Computed values

crystal & symmetry & functional & E$_{f}$ [eV per atom] \\
\hline
CaAuGe2 & Cmcm & r2SCAN & -0.5 \\
Pt$_{3}$Rh$_{4}$V & I4/mmm & r2SCAN & -0.3 \\
La8GeSb3Te4 & R-3m & r2SCAN+rVV10 & -1.7 \\
Y2Ag2Sn3 & Cmcm & r2SCAN & -0.5 \\
InAu$_{3}$Mg$_{2}$Gd$_{3}$ & Amm2 & r2SCAN & -0.8 \\
NiGaS2 & I212121 & r2SCAN & -0.6 \\
PdIr$_{2}$Y$_{4}$ & R$\bar{3}$m & r2SCAN & -0.9 \\
Nb4GaC2As & P-6m2 & r2SCAN & -0.7 \\